Compound	Space group	Case	Method	Remark	Result
hexagonal MoRu (11$\bar{2}$0)	P$\bar{6}$m2, no. 187	t$_{film}$ = 6.9 Å	DFT (r2SCAN)	-	electronic density of states near the Fermi level (within about 0.2 eV) 1.136 states/eV per atom
BeAlB	-	(110)-oriented film, ≈9 Å thick, Al → Tl substitution at the outermost Al sites	DFT-PBEsol	doubtful	electronic density of states near the Fermi level (within about 0.2 eV) 0.332 states/eV per atom
orthorhombic NbTiO$_4$ (1 0 0)	Cmmm, no. 65	t$_{film}$ = 13.4 Å	DFT-PBEsol	-	electronic density of states near the Fermi level (within about 0.2 eV) 0.478 states/eV per atom
orthorhombic Mn$_2$ZnS$_3$ (0 0 1)	Immm, no. 71	t$_{film}$ = 10.7 Å	DFT-PBEsol	not the ground state	electronic density of states near the Fermi level (within about 0.2 eV) 0.483 states/eV per atom; spin polarization ratio near the Fermi energy -3.66 %; largest atomic spin magnetic moment 3.900 μB